DFT results

PBEsol gives neutral antisite Sc on the Sr sublattice (ScSr) in CuScSrSeTe2 (Cmcm) (36-atom cell) a mean radial displacement of the defect's first coordination shell (positive outward) of -0.119 angstrom and a largest host-atom relaxation distance of 0.163 angstrom.

PBEsol predicts that a Se atom occupying an O lattice site (SeO) (4-fold site) in perovskite GaYO3 (1 in 24) (remark: doubtful: the cell isn't fully relaxed) has a calculated largest energy gap near the Fermi level of 2.924 eV and a calculated ε(lowest unoccupied) − ε(highest occupied) of 2.924 eV.

r2SCAN+rVV10 predicts that O substituting for N (5-fold site) in Ca3MnN3 (Cmcm) (1 in 12) has a net spin magnetisation per cell of 1 μ_B and a maximum local spin moment of 2.401 μ_B.

LAK predicts that NbTaY2N4O2 (Pm) (remark: doubtful) has an electron band mass of 1.27 m_0.

r2SCAN+rVV10 gives a Ge atom occupying a Mg lattice site (GeMg) in trirutile-type magnesium ditantalate (1 in 4) a ΔE_sub of 5.41 eV.

PBEsol+D3(BJ) predicts that a 2D sheet of Ge3As2P (C2/m) (1 layer) has an E_vac − E_VBM of 5.41 eV.

HSE06+D3(BJ) predicts that Al substituting for Sn (site 3 of 3) in TiSn3S4Se4 (Pm) (1 in 6) has a ΔE_sub of -0.57 eV.

vdW-DF3-opt1 predicts that a Cu8Ge(100) slab (I4/mmm) (3.8 Å film) (remark: doubtful: it includes the strain energy of another functional's geometry) has a surface formation energy of 1.84 J m-2.

LDA gives a Br atom occupying a Se lattice site (BrSe) in Cd4SSe2Te (I-42m) (1 in 8) (remark: doubtful: it includes the strain energy of another functional's geometry) a ΔE_sub of 0.23 eV.

Stillinger-Weber (force field) gives Hg3Cd2S2Se3 (Cm) a V/N of 26.7 Å3/atom.

LDA gives a neutral In-on-Ag antisite in SrAgIn2 (Cmcm) (32-atom cell) an electronic DOS in a window of about ±0.4 eV centered on the Fermi energy of 0.390 states/eV per atom.

HSEsol gives ScGeTe (P4/nmm) a calculated bandgap energy of 0.00 eV.

PBEsol gives a neutral Ga vacancy in In2Ga2PAs3 (Fmm2) (32-atom cell, from the pure elements) an E_form of 3.23 eV.

HSE06 gives a Cu atom occupying a Hf lattice site (CuHf) in AlB2-type hafnium diboride (P6/mmm) (1 in 8) an electronic DOS in a window of about ±0.4 eV centered on the Fermi energy of 0.113 states/eV per atom.

HSE06 predicts that K2W2O7 (dipotassium ditungstate) (P21/c) has a calculated Eg^dir of 4.419 eV.

HSE06 gives a (110) film of Ti2TaBi (about 12 Å thick) an electronic DOS in a window of about ±0.2 eV centered on the Fermi energy of 0.519 states/eV per atom.

sX-LDA predicts that In2S3 (R-3c) has a calculated bandgap energy of 1.02 eV. Experimentally, In2S3 (β, I41/amd) has a band gap of 2.0 eV (direct).

PBEsol gives an Y atom occupying a Ca lattice site (YCa) (next to 6 Ca and 8 Pd) in Pd4LaCa3 (P4/mmm) (1 in 12) a ΔE_sub of -0.66 eV.

PBEsol+SOC gives the (10-10) surface of Ta2VFe3 (P63/mmc) (4.2 Å film) (remark: doubtful) a magnetic moment per atom of 0.80 Bohr magnetons per atom.

MS-B86bl predicts that SnCo2Ge (P21/c) (remark: doubtful: it includes the strain energy of another functional's geometry) has a formation energy of -0.14 eV per atom.

MACE-MPA-0 (machine-learned potential) predicts that an Al5IrFe4(110) slab (P4/mmm) (6.1 Å film) has a surface formation energy of 1.84 J m-2.

r2SCAN+D3(BJ) gives the (10-10) surface of Sc3As2S (P-3m1) (9.8 Å film) an electronic DOS in a window of about ±0.2 eV centered on the Fermi energy of 0.704 states/eV per atom.

r2SCAN+rVV10 predicts that CaNiN (P42/mmc) has an electronic DOS in a window of about ±0.4 eV centered on the Fermi energy of 0.461 states/eV per atom.

HSE06 predicts that InHgCsCl6 (P312) (remark: doubtful) has a hole conductivity effective mass (directional harmonic mean) of 4.378 m_0.

optPBE-vdW predicts that neutral antisite P on the Ag sublattice (PAg) in AgKRbP (Amm2) (32-atom cell, from the pure elements) (remark: doubtful: it includes the strain energy of another functional's geometry) has an E_form of 0.83 eV.

r2SCAN gives a CuAcTeO6(11-20) slab (P312) (10.4 Å film) an E_vac − E_VBM of 6.49 eV.

r2SCAN predicts that a Fe atom occupying an Ir lattice site (FeIr) in IrCa4 (Pm-3m) (1 in 8) has an electronic DOS in a window of about ±0.4 eV centered on the Fermi energy of 0.611 states/eV per atom, a spin polarization around the Fermi energy of 1.21 % and a maximum local spin moment of 2.899 μ_B.

r2SCAN predicts that a Sn atom occupying an In lattice site (SnIn) in InRuMg2 (P63/mmc) (1 in 8) has an electronic DOS in a window of about ±0.4 eV centered on the Fermi energy of 0.524 states/eV per atom.

vdW-DF2 predicts that a neutral Zn-on-Au antisite (14-fold site) in Mg3Sc2Au2Zn (P-4m2) (32-atom cell) has an electronic DOS in a window of about ±0.4 eV centered on the Fermi energy of 0.498 states/eV per atom.

r2SCAN predicts that a Na atom occupying a Mg lattice site (NaMg) in TiMg6O8 (Fm-3m) (1 in 24) has a unit cell dimension a of 8.454 angstrom, an average of the 6 shortest interatomic distances from the doping site of 2.229 angstrom and an atomic volume change ΔΩ/Ω0 of 0.952 %.

HSE06 gives an InPd3(100) slab (Pmmn) (9.2 Å film) a calculated bandgap energy of 0.00 eV.

HSE06 gives Cu2ScMg (P63/mmc) a calculated bandgap energy of 0.00 eV.